Calculated properties

Q: What does LAK on r²SCAN geometries give for an H atom (neighbours In at 1.84 Å (which has 5 O), Zn at 1.86 Å (4 O), Zn at 1.87 Å (4 O); nearest O at 2.33 and 2.37 Å) at interstitial H (charge -1; as H on metal; nearest metals In at 1.8 Å, Zn at 1.9 Å, Zn at 1.9 Å, Zn at 2.3 Å and Ga at 3.2 Å) in amorphous In-Ga-Zn-O (In:Ga:Zn = 2:1:1) (remark: such values missed their lab check, which had only other elements; a learned potential made the glass; usually not the lowest form at this charge)?
A: The C_Q(²H) is 0.046 MHz and the electric field gradient asymmetry parameter is 0.66.

Q: What does HSE06 on r²SCAN geometries give for an H atom (of a hydroxyl; nearest O at 0.986 and 1.88 Å; its O has Zn at 2.07 Å (which has 5 O), In at 2.23 Å (6 O), In at 2.30 Å (6 O)) at interstitial H (charge +1; as a hydroxyl; nearest metals In at 2.3 Å, Zn at 2.5 Å, In at 2.6 Å, Zn at 3.0 Å and In at 3.1 Å) in amorphous In-Ga-Zn-O (In:Ga:Zn = 2:1:3) (remark: such values missed their lab check, which had only other elements; a learned potential made the glass)?
A: The C_Q(²H) is 0.236 MHz and the electric field gradient asymmetry parameter is 0.05.

Task: estimate the r2SCAN result for an H atom (neighbours In at 1.87 Å (which has 4 O), In at 1.96 Å (4 O); nearest O at 2.57 and 2.68 Å) at an O vacancy holding one H (charge +1; as H on metal; the missing O was bonded to 3 In; nearest metals In at 2.0 Å, In at 2.1 Å, In at 2.5 Å, Ga at 3.2 Å and In at 3.5 Å) in amorphous indium-gallium oxide (1:1 In:Ga) (remark: such values missed their lab check, which had only other elements; a learned potential made the glass).
Answer: C_Q(²H) 0.055 MHz and electric field gradient asymmetry parameter 0.23

Task: estimate the LAK on r²SCAN geometries result for an H atom (of a hydroxyl; nearest O at 0.970 and 2.24 Å; its O has In at 2.26 Å (which has 6 O), In at 2.30 Å (6 O), In at 2.46 Å (6 O)) at interstitial H (charge -1; as a hydroxyl; nearest metals In at 2.5 Å, In at 2.7 Å, Zn at 2.7 Å, In at 2.7 Å and In at 2.9 Å) in amorphous InGaZnO₄ with a low mass density of 5.53 g cm⁻³ (remark: such values missed their lab check, which had only other elements; a learned potential made the glass; metals trap two of the electrons, and in HSE06 such forms are almost never as stable as charge +1; includes a lasting rearrangement of the glass).
Answer: C_Q(²H) 0.288 MHz and electric field gradient asymmetry parameter 0.07

Task: estimate the LAK on r²SCAN geometries result for an H atom (neighbours Ga at 1.79 Å (which has 4 O), Zn at 2.21 Å (4 O), In at 2.28 Å (5 O); nearest O at 2.48 and 2.54 Å) at an O vacancy holding one H (charge +1; as H on metal; the missing O was bonded to 2 In, 1 Ga and 1 Zn; nearest metals Ga at 2.0 Å, Zn at 2.2 Å, In at 2.4 Å, In at 2.6 Å and In at 2.8 Å) in amorphous In-Ga-Zn-O (In:Ga:Zn = 4:1:1) (remark: such values missed their lab check, which had only other elements; a learned potential made the glass).
Answer: C_Q(²H) 0.027 MHz and electric field gradient asymmetry parameter 0.34

Task: estimate the LAK on r²SCAN geometries result for an H atom (neighbours In at 1.94 Å (which has 5 O), In at 1.95 Å (5 O); nearest O at 2.54 and 2.61 Å) at an O vacancy holding two H (charge 0; as two H on metals; the missing O was bonded to 3 In and 1 Zn; nearest metals In at 2.1 Å, In at 2.2 Å, Zn at 2.3 Å, In at 3.1 Å and In at 3.2 Å) in amorphous In-Ga-Zn-O (In:Ga:Zn = 10:1:1) (remark: such values missed their lab check, which had only other elements; a learned potential made the glass).
Answer: C_Q(²H) 0.038 MHz and electric field gradient asymmetry parameter 0.71

Task: estimate the HSE06 on r²SCAN geometries result for an H atom (neighbours Zn at 1.67 Å (which has 4 O), In at 1.90 Å (5 O); nearest O at 2.37 and 2.50 Å) at interstitial H (charge -1; as H on metal; nearest metals Zn at 1.7 Å, In at 1.9 Å, Zn at 2.3 Å, Zn at 2.9 Å and Ga at 3.1 Å) in amorphous In-Ga-Zn oxide (In:Ga:Zn = 1:1:2) (remark: such values missed their lab check, which had only other elements; a learned potential made the glass; usually not the lowest form at this charge; includes a lasting rearrangement of the glass).
Answer: C_Q(²H) 0.082 MHz and electric field gradient asymmetry parameter 0.13

Q: What does r2SCAN give for an H atom (neighbours Zn at 1.69 Å (which has 3 O), In at 1.98 Å (5 O); nearest O at 2.82 and 2.91 Å) at an O vacancy holding one H (charge +1; as H on metal; the missing O was bonded to 3 In and 1 Zn; nearest metals Zn at 1.9 Å, In at 2.2 Å, In at 2.6 Å, In at 2.7 Å and Zn at 2.7 Å) in amorphous indium-zinc oxide (1:1 In:Zn) (remark: such values missed their lab check, which had only other elements; a learned potential made the glass)?
A: The C_Q(²H) is 0.044 MHz and the electric field gradient asymmetry parameter is 0.58.

Q: What does LAK on r²SCAN geometries give for an H atom (of a hydroxyl; nearest O at 0.993 and 1.65 Å; its O has In at 2.20 Å (which has 4 O), In at 2.50 Å (6 O), In at 2.52 Å (6 O)) at interstitial H (charge -1; as a hydroxyl; nearest metals In at 2.3 Å, In at 2.6 Å, In at 2.7 Å, In at 2.8 Å and In at 3.0 Å) in amorphous In2O3 (remark: such values missed their lab check, which had only other elements; a learned potential made the glass; it may ionize in a larger cell; metals trap two of the electrons, and in HSE06 such forms are almost never as stable as charge +1; includes a lasting rearrangement of the glass)?
A: The C_Q(²H) is 0.208 MHz and the electric field gradient asymmetry parameter is 0.12.

Task: estimate the r2SCAN result for an H atom (of a hydroxyl; nearest O at 0.994 and 1.71 Å; its O has Zn at 2.09 Å (which has 5 O), In at 2.18 Å (6 O), In at 2.34 Å (6 O)) at interstitial H (charge +1; as a hydroxyl; nearest metals Zn at 2.3 Å, In at 2.6 Å, In at 2.6 Å, Zn at 2.6 Å and In at 3.0 Å) in amorphous In-Ga-Zn-O (In:Ga:Zn = 4:2:3) (remark: such values missed their lab check, which had only other elements; a learned potential made the glass; the structure isn't a minimum in HSE06; includes a lasting rearrangement of the glass).
Answer: C_Q(²H) 0.208 MHz and electric field gradient asymmetry parameter 0.06

Q: What does LAK on r²SCAN geometries give for an H atom (neighbours Ga at 1.71 Å (which has 4 O), Zn at 1.80 Å (3 O); nearest O at 2.59 and 2.66 Å) at an O vacancy holding one H (charge +1; as H on metal; the missing O was bonded to 1 Ga and 2 Zn; nearest metals Ga at 1.8 Å, Zn at 2.0 Å, Zn at 2.3 Å, Zn at 2.9 Å and Zn at 3.2 Å) in amorphous In-Ga-Zn oxide (In:Ga:Zn = 5:1:3) (remark: such values missed their lab check, which had only other elements; a learned potential made the glass)?
A: The C_Q(²H) is 0.059 MHz and the electric field gradient asymmetry parameter is 0.32.

Task: estimate the LAK on r²SCAN geometries result for an H atom (neighbours Ga at 1.69 Å (which has 4 O), Zn at 1.85 Å (4 O), Zn at 1.87 Å (5 O); nearest O at 2.23 and 2.33 Å) at an O vacancy holding one H (charge -1; as H on metal; the missing O was bonded to 1 Ga and 3 Zn; nearest metals Ga at 1.6 Å, Zn at 1.6 Å, Ga at 2.0 Å, Ga at 3.2 Å and Ga at 3.3 Å) in amorphous In-Ga-Zn-O (In:Ga:Zn = 1:3:2) (remark: such values missed their lab check, which had only other elements; a learned potential made the glass; it may ionize in a larger cell; metals trap two of the electrons, and in HSE06 such forms are almost never as stable as charge +1).
Answer: C_Q(²H) -0.041 MHz and electric field gradient asymmetry parameter 0.59

Task: estimate the r2SCAN result for an H atom (neighbours In at 1.91 Å (which has 5 O), In at 1.98 Å (5 O), In at 2.38 Å (5 O); nearest O at 2.73 and 2.79 Å) at an O vacancy holding one H (charge +1; as H on metal; the missing O was bonded to 3 In; nearest metals In at 2.0 Å, In at 2.1 Å, In at 2.2 Å, In at 3.2 Å and Ga at 3.6 Å) in amorphous In-Ga-Zn-O (In:Ga:Zn = 3:1:1) (remark: such values missed their lab check, which had only other elements; a learned potential made the glass).
Answer: C_Q(²H) 0.045 MHz and electric field gradient asymmetry parameter 0.68

Task: estimate the HSE06 on r²SCAN geometries result for an H atom (of a hydroxyl; nearest O at 0.979 and 1.86 Å; its O has Zn at 2.04 Å (which has 4 O), In at 2.17 Å (6 O), In at 2.24 Å (5 O)) at interstitial H (charge +1; as a hydroxyl; nearest metals Zn at 2.5 Å, In at 2.5 Å, In at 2.7 Å, In at 2.7 Å and In at 2.8 Å) in amorphous In-Zn oxide (In:Zn = 1:2) (remark: such values missed their lab check, which had only other elements; a learned potential made the glass).
Answer: C_Q(²H) 0.246 MHz and electric field gradient asymmetry parameter 0.02

Q: What does HSE06 on r²SCAN geometries give for an H atom (neighbours In at 1.72 Å (which has 4 O); nearest O at 2.47 and 2.56 Å) at an O vacancy holding two H (charge 0; as two H on metals; the missing O was bonded to 1 In, 1 Ga and 2 Zn; nearest metals Ga at 1.8 Å, Zn at 1.8 Å, Zn at 2.5 Å, In at 2.9 Å and Zn at 3.5 Å) in amorphous In-Ga-Zn-O (In:Ga:Zn = 1:3:6) (remark: such values missed their lab check, which had only other elements; a learned potential made the glass; includes a lasting rearrangement of the glass)?
A: The C_Q(²H) is 0.063 MHz and the electric field gradient asymmetry parameter is 0.03.

Q: What does HSE06 on r²SCAN geometries give for an H atom (of a hydroxyl; nearest O at 0.968 and 2.74 Å; its O has Ga at 1.94 Å (which has 5 O), Ga at 1.97 Å (5 O)) at interstitial H (charge +1; as a hydroxyl; nearest metals Ga at 2.4 Å, Ga at 2.5 Å, Ga at 3.0 Å, Ga at 3.3 Å and Ga at 3.4 Å) in amorphous Ga₂O₃ (remark: such values missed their lab check, which had only other elements; a learned potential made the glass)?
A: The C_Q(²H) is 0.293 MHz and the electric field gradient asymmetry parameter is 0.09.